Calculated properties

* K4AuBr2Cl (space group P2/m): optB88-vdW (remark: doubtful: it includes the strain energy of another functional's geometry) formation energy from the elements -1.7 eV atom⁻¹
* LaCu4Zn2 (space group I4/mmm): HSE06 hybrid DFT (remark: doubtful: it includes the strain energy of another functional's geometry) formation energy from the elements -0.2 eV atom⁻¹
* MgZnHg4S5Se (space group Cm): DFT-LDA (remark: doubtful: it includes the strain energy of another functional's geometry) formation energy from the elements -0.5 eV atom⁻¹
* AuCuGa2O4 (space group P-6m2): WC formation energy from the elements -1.3 eV atom⁻¹
* Sr2Hf3S8 (space group C2/m): rSCAN (remark: doubtful: it includes the strain energy of another functional's geometry) formation energy from the elements -2.0 eV atom⁻¹
* MgHg2Zn5Se8 (space group P3m1): revTPSS (remark: doubtful: it includes the strain energy of another functional's geometry) formation energy from the elements -0.6 eV atom⁻¹
* NaBeSb (space group P-6m2): GGA-PBEsol formation energy from the elements -0.1 eV atom⁻¹
* LaAlGe (space group P6/mmm): mBEEF (remark: doubtful: it includes the strain energy of another functional's geometry) formation energy from the elements -0.7 eV atom⁻¹
* MgLaNi2Bi2 (space group P-3m1): r2SCAN meta-GGA formation energy from the elements -0.4 eV atom⁻¹
* CsLiTe (space group Pnma): r2SCAN+SOC formation energy from the elements -1.2 eV atom⁻¹
* ZrTi2AlIn2 (space group I4/mmm): r2SCAN meta-GGA formation energy from the elements -0.4 eV atom⁻¹
* ordered Sn0.5Ge2.5Nb2 (space group R3m): AM05 (remark: doubtful: it includes the strain energy of another functional's geometry) formation energy from the elements 0.0 eV atom⁻¹